Simulation summary

rev-vdW-DF2 run on elementary step RhH(CO)2* + H* → Rh(CO)2* + H2* on Al/Rh-terminated RhAl(110) (remark: this method puts whole depositions too far uphill) finished: reaction energy (each species adsorbed separately) = 0.03 eV
optB88-vdW//rev-vdW-DF2 run on CHC(C)C* → CHCC* + C* on Ru(10-15) (remark: not checked against measurements) finished: reaction energy (each species adsorbed separately) = -1.16 eV
rev-vdW-DF2 run on Mo–F bond scission in MoF* to give Mo* and F* on Si-terminated hexagonal MoSi2(10-11) (remark: this method puts whole depositions too far uphill) finished: reaction energy (each species adsorbed separately) = 0.63 eV
r2SCAN+rVV10//rev-vdW-DF2 run on Rh(CH2CHCH2)_ad → Rh_ad + CH2CHCH2_ad on O/Rh(111) (11.9 preadsorbed O atoms/nm²), 1.01 nm² cell (remark: this method puts whole depositions too far uphill; the layer rearranges into a higher form than its reference, and a lower one may exist; the slab's lower magnetic state isn't used) finished: reaction energy (each species adsorbed separately) = 0.70 eV